Simulation summary

Si(100)-(2×1) slab fully H-capped at the dimers, one H per dimer atom, etch step (*Si)2(*SiH)SiH + Br2(g) → (*Si)(*SiH)SiHBr + *SiBr (Br2 breaking the Si-Si back bond), 1.18 nm² cell by RPBE//r2SCAN+rVV10 (remark: not checked against measurements) => reactant adsorption energy before reaction (negative means binding) 0.08 eV, product energy with respect to the separated reactants -0.23 eV, minimum ΔE_rxn over the sites sampled (separated reactants → product) -0.31 eV
amorphous SiO₂ with a surface OH concentration of 4.1 × 10¹⁴ cm⁻², etch step (*O)3SiF + CF2(g) → (*O)2SiF-CF2-*O (CF2 inserting into the Si-O back bond), at a site with one Si that starts bonded to F at 1.56, O at 1.61, O at 1.62 and O at 1.63 Å, whose 1.61 Å bond breaks, 1.45 nm² cell by HSE06-D3(BJ)//r2SCAN+rVV10 with a CCSD(T) cluster correction (remark: not checked against measurements; one patch of a glass that a learned potential made; one site of one small amorphous model; the surface is metastable, as it has a lower form) => E_ads of the reactant (negative if bound) -0.37 eV, energy of reaction (infinitely separated reactants to product) -0.35 eV
Cl-terminated Si(001)-(2×1), reaction H(g) + Cl* → HCl(g) (abstraction by a radical) at a surface Ge atom next to Si, 2.36 nm² cell by HSE06-D3(BJ)//r2SCAN+rVV10 (remark: not checked against measurements) => reactant adsorption energy (negative if bound) -0.02 eV, reaction energy after desorption of the gaseous product, relative to the separated reactants -0.83 eV, reaction energy ΔE, separated reactants → adsorbed products (before desorption) -0.99 eV, desorption energy E_des (gaseous product) 0.16 eV